First-principles data

Mo₃S₆Te₂W (P6̄m2), point defect Fe_{Mo} (next to 6 S), 1-in-9 replacement | rVV10 | M_tot per cell: 2.083 Bohr magnetons | largest local magnetic moment (spin contribution): 1.315 Bohr magnetons
LiO₆Sr₃Ta (R3̄c), neutral point defect V_{Sr}, 44-site supercell | PBEsol | M_tot per cell: 2 Bohr magnetons | largest local magnetic moment (spin contribution): 0.178 Bohr magnetons
CsRb4I5 (Immm), Se substituting for I (site 1 of 3), 1 in 15 | r2SCAN | M_tot per cell: 1 Bohr magnetons
As₃BrO₆Pb₂ (P2₁/m), point defect Sn_{As} (site 1 of 3), 1-in-12 replacement | r2SCAN+rVV10 | M_tot per cell: 1 Bohr magnetons
grattarolaite (Fe₃O₇P) (R3m), point defect F_{O} (3-fold site), 7.14% F doping | PBEsol (remark: not the ground state) | M_tot per cell: 29 Bohr magnetons | largest local magnetic moment (spin contribution): 3.668 Bohr magnetons
Al₂AsBP₂ (P3m1), neutral point defect V_{B}, 54-site supercell | PBEsol (remark: doubtful: the moment doesn't fit the electron count, so bands are partly filled on this k-mesh) | M_tot per cell: 0.839 Bohr magnetons | largest local magnetic moment (spin contribution): 0.069 Bohr magnetons
TiVO4 (Pca21), Fe substituting for V, 1 in 8 | PBE0 | M_tot per cell: 11 Bohr magnetons | largest local magnetic moment (spin contribution): 4.140 Bohr magnetons
AlIn₃N₈Sc₄ (Pmm2), neutral point defect V_{N} (site 3 of 6), 32-site supercell | PBEsol (remark: doubtful) | M_tot per cell: 0.125 Bohr magnetons | largest local magnetic moment (spin contribution): 0.015 Bohr magnetons
BaNiO₈Se₂ (R3̄), neutral point defect Oᵢ, 36-site supercell | r2SCAN+rVV10 | M_tot per cell: 6 Bohr magnetons | largest local magnetic moment (spin contribution): 1.706 Bohr magnetons
BaCr₂O₈Tl₂ (R3̄m), neutral point defect V_{Tl}, 26-site supercell | PBEsol (remark: doubtful) | M_tot per cell: 0.122 Bohr magnetons | largest local magnetic moment (spin contribution): 0.043 Bohr magnetons
Cd₃O₈Zn₅ (P3m1), point defect Ni_{Zn} (site 5 of 5), 1-in-15 replacement | PBEsol (remark: doubtful: the moment doesn't fit the electron count, so bands are partly filled on this k-mesh) | M_tot per cell: 2.125 Bohr magnetons | largest local magnetic moment (spin contribution): 1.574 Bohr magnetons
CdK₂Sn (Cmcm), point defect Bi_{Sn}, 1-in-8 replacement | PBEsol+D3(BJ) (remark: doubtful) | M_tot per cell: 0.001 Bohr magnetons | largest local magnetic moment (spin contribution): 0.000 Bohr magnetons
Mg11MnB4N12 (I4/mmm), middle pair | r2SCAN | M_tot per cell: 10 Bohr magnetons | largest local magnetic moment (spin contribution): 3.980 Bohr magnetons | pair binding energy (negative = bound): 0.142 eV
indium(III) nitride (InN) (F4̄3m), point defect Re_{In}, 1-in-16 replacement | PBEsol+SOC (remark: doubtful: the moment doesn't fit the electron count, so bands are partly filled on this k-mesh) | M_tot per cell: 1.004 Bohr magnetons | largest local magnetic moment (spin contribution): 0.738 Bohr magnetons | highest atom-resolved orbital moment mL in absolute value: 0.079 Bohr magnetons
ScAuOSe (P21), neutral Au vacancy (2-fold site), 32-atom cell | TASK (remark: doubtful) | M_tot per cell: 0.333 Bohr magnetons | largest local magnetic moment (spin contribution): 0.089 Bohr magnetons
AgAsCs₂ (Cmcm), neutral point defect V_{Cs}, 32-site supercell | TASK | M_tot per cell: 0.994 Bohr magnetons | largest local magnetic moment (spin contribution): 0.066 Bohr magnetons
Mg₄O₇Zn₃ (R3̄m), point defect Au_{Zn} (site 2 of 2), 11.1% Au doping | r2SCAN+D4 | M_tot per cell: 1 Bohr magnetons | largest local magnetic moment (spin contribution): 0.469 Bohr magnetons
Mo₂Se₂Te₄W (P3m1), point defect P_{Te} (site 2 of 4), 1-in-28 replacement | r2SCAN | M_tot per cell: 1 Bohr magnetons | largest local magnetic moment (spin contribution): 0.234 Bohr magnetons
HfO₈Zr₃ (C222), point defect Nb_{Zr} (site 1 of 2), 1-in-12 replacement | AM05 (remark: doubtful: the moment doesn't fit the electron count, so bands are partly filled on this k-mesh) | M_tot per cell: 0.780 Bohr magnetons | largest local magnetic moment (spin contribution): 0.511 Bohr magnetons
InGaAl2P4 (P2221), Zn substituting for Ga, 1 in 4 | PBEsol (remark: doubtful) | M_tot per cell: 0.079 Bohr magnetons | largest local magnetic moment (spin contribution): 0.011 Bohr magnetons
Cl₂Cs₂F₄Hf (C2/m), point defect S_{Cl}, 1-in-8 replacement | r2SCAN | M_tot per cell: 1 Bohr magnetons | largest local magnetic moment (spin contribution): 0.714 Bohr magnetons
Ba₂BiO₆Sc (R3̄), neutral point defect V_{Ba}, 30-site supercell | LDA (remark: doubtful: the moment doesn't fit the electron count, so bands are partly filled on this k-mesh) | M_tot per cell: 1.337 Bohr magnetons | largest local magnetic moment (spin contribution): 0.241 Bohr magnetons
Mn2CoAl (F-43m), Sb substituting for Co, 1 in 8 | PBEsol (remark: doubtful) | M_tot per cell: 18 Bohr magnetons | largest local magnetic moment (spin contribution): 2.508 Bohr magnetons
iron trigallide (FeGa₃) (P4₂/mnm), point defect Ir_{Fe}, 1-in-8 replacement | r2SCAN+rVV10 (remark: doubtful) | M_tot per cell: 1 Bohr magnetons | largest local magnetic moment (spin contribution): 0.888 Bohr magnetons
tilasite (AsCaFMgO₄), point defect Na_{Ca}, 1-in-4 replacement | EV93 | M_tot per cell: 0.999 Bohr magnetons | largest local magnetic moment (spin contribution): 0.362 Bohr magnetons
Br₂FeH₄O₂ (C2/m), point defect Cr_{Fe}, 1-in-5 replacement | r2SCAN (remark: doubtful: the run may have ended in a false, metastable or unconverged electronic or spin state) | M_tot per cell: 19.98 Bohr magnetons
silicon (Si), point defect Re_{Si}, 1-in-32 replacement | r2SCAN | M_tot per cell: 1.001 Bohr magnetons | largest local magnetic moment (spin contribution): 0.771 Bohr magnetons
Al2O3 (Pbcn), Se substituting for Al, 1 in 16 | r2SCAN+rVV10 | M_tot per cell: 1 Bohr magnetons | largest local magnetic moment (spin contribution): 0.307 Bohr magnetons
Mo₃Se₆Te₂W (Imm2), neutral point defect W_{Se} (site 1 of 3), 24-site supercell | rVV10 (remark: doubtful: it relaxed to a cell whose proportions differ from the given one's by over 8%) | M_tot per cell: 0.167 Bohr magnetons | largest local magnetic moment (spin contribution): 0.069 Bohr magnetons
CsKNa₂Te₂ (C2/m), point defect Pb_{Na}, 1-in-8 replacement | vdW-DF2 | M_tot per cell: 1 Bohr magnetons | largest local magnetic moment (spin contribution): 0.628 Bohr magnetons
Ga4Al3AsSb6 (P1), neutral Ga vacancy (site 3 of 4), 42-atom cell | PBEsol (remark: doubtful: the moment doesn't fit the electron count, so bands are partly filled on this k-mesh) | M_tot per cell: 1.195 Bohr magnetons | largest local magnetic moment (spin contribution): 0.108 Bohr magnetons
PtNi3O6 (R3), neutral Pt-on-Ni antisite (site 2 of 3), 40-atom cell | HLE16 (remark: doubtful) | M_tot per cell: 0.003 Bohr magnetons | largest local magnetic moment (spin contribution): 1.411 Bohr magnetons